Q: What does r2SCAN+rVV10 give for a C atom (in C3H7O; bonded to H, O and 2 C) of the adsorbed product of the step Ti(OiPr)4 → Ti(OiPr)3* + OiPr* on bare TiN(100) (coverage 0.86 per nm²) (remark: not fully relaxed in its magnetic state; the product may have lower forms)?
A: The bond length C-H is 1.11 Å, the bond length C-O is 1.39 Å, the bond length C-C is 1.53 Å and the height above the adsorbate-free surface's top heavy atom is 3.0 Å.

Task: estimate the r2SCAN+rVV10 result for a C atom (bonded to 3 H and C) of intact adsorbed EtSH on (-111) face of monoclinic-phase HfO2 hydroxylated to 2.3 terminal and 2.3 bridging OH nm⁻² with 2.3 coadsorbed H2O nm⁻² (adsorbate coverage of 0.76 per nm²).
Answer: bond length C-H 1.09 Å, bond length C-C 1.51 Å and height above the adsorbate-free surface's top heavy atom 1.5 Å

Q: What does r2SCAN+rVV10 give for a C atom (bonded to H and 2 C; one of 3 alike) of intact adsorbed pyridine on bare InP(110) surface (adsorbate coverage of 0.68 per nm²)?
A: The bond length C-H is 1.08 Å, the shortest bond length C-C is 1.38 Å, the longest bond length C-C is 1.39 Å and the height above the adsorbate-free surface's top heavy atom is 3.1 Å.

Q: What does r2SCAN+rVV10 give for a C atom (in C8H17N2Ni; bonded to H, N and 2 C; C-N 1.46 Å, C-C 1.52 to 1.53 Å) of the adsorbed product of the step O-H* + Ni(iPr-amd)2 → O-Ni(iPr-amd)* + HiPr-amd (iPr-amd = N,N'-diisopropylacetamidinato) on α-cristobalite SiO2(101) with 4.9 single silanols per nm² (coverage 0.61 per nm²) (remark: the product may have lower forms)?
A: The bond length C-H is 1.10 Å and the height above the adsorbate-free surface's top heavy atom is 2.9 Å.

Q: What does r2SCAN+rVV10 give for a C atom (in C9H15Pt; bonded to H, 2 C and Pt, and to Pt of the surface; one of 2 alike) of the adsorbed product of the step Pt(MeCp)Me3 → C9H15Pt* + H* (Pt(MeCp)Me3 dissociates at a C-H bond of the ring's methyl) on clean Pt(111) (adsorbate coverage of 0.94 per nm²) (remark: the program warned about the relaxation's electronic state; the product may have lower forms)?
A: The bond length C-H is 1.09 Å, the bond length C-C is 1.46 Å, the bond length C-Pt is 2.49 Å, the bond length C-Pt (to the surface) is 2.30 Å and the height above the adsorbate-free surface's top heavy atom is 2.3 Å.

Task: estimate the r2SCAN+rVV10 result for a C atom (in C8H26N4Sn; bonded to 3 H and N; one of 8 alike) of reacted Sn(NMe2)4 (turned into C8H26N4Sn (with H2 from the slab, on Ge)) on Si0.5Ge0.5(100) with Si–OH and Ge–H on every dimer, alternating sides along the dimer row (adsorbate coverage of 0.82 per nm²) (remark: one random arrangement of the alloy; other products may be lower).
Answer: bond length C-H 1.09 Å, bond length C-N 1.46 Å and height above the adsorbate-free surface's top heavy atom 1.5 Å

Task: estimate the r2SCAN+rVV10 result for a C atom (in C7H9Ru; bonded to H, 2 C and Ru; one of 4 alike) of the adsorbed product of the step Ru(EtCp)2 → Ru(EtCp)* + EtCp* on clean Ru(0001) (adsorbate coverage of 0.99 per nm²) (remark: the product may have lower forms).
Answer: bond length C-H 1.08 Å, shortest bond length C-C 1.42 Å, longest bond length C-C 1.43 Å, bond length C-Ru 2.28 Å and height above the adsorbate-free surface's top heavy atom 3.7 Å

Task: estimate the r2SCAN+rVV10 result for a C atom (in C6H5CoO; bonded to H, 2 C and Co; one of 5 alike) of the adsorbed product of the step CoCp(CO)2 → Co(C5H5)(CO)* + CO* on bare Cu(111) (coverage 1.14 per nm²) (remark: not fully relaxed in its magnetic state; the product may have lower forms).
Answer: bond length C-H 1.08 Å, shortest bond length C-C 1.42 Å, longest bond length C-C 1.43 Å, bond length C-Co 2.11 Å and height above the adsorbate-free surface's top heavy atom 3.1 Å